Calculated properties

compound, case, measured, theory, net magnetic moment [μB/atom]
hexagonal FeGe, +2.4% [11-20] uniaxial strain, "unstrained FeGe (B20, P213): saturation moment per atom = 0.5 μB (bulk, field-saturated helimagnet)", DFT (LDA), 0.58